DFT results

Re diffusion along the coincident-site Rh(111)/Al₂O₃(0001) heterointerface (Al-terminated α-Al₂O₃), 3:1 heterointerface supercell, azimuthal angle 30°, misfit strain of -2.2% and -2.2% accommodated in Al₂O₃ / RPBE (remark: the same calculation in r2SCAN missed its lab check; an idealized interface; the cell's two interfaces act on each other across the thin layer) / excess energy of Re on a substitutional site over the most favorable Re configuration there: 0.00 eV / energy difference between the substitutional Re–vacancy pair on Rh sites and the most stable state of Re there: 0.56 eV
diffusion of Re along the Σ9 (221)[11̄0] symmetric tilt grain boundary of fcc Ir / PBEsol (remark: the same calculation in r2SCAN missed its lab check) / excess energy of Re on a substitutional site over the most favorable Re configuration there: 0.00 eV / energy difference between the substitutional Re–vacancy pair on Ir sites and the most stable state of Re there: 1.64 eV / E(Re interstitial or interstitialcy) − E(most stable Re state there): 2.96 eV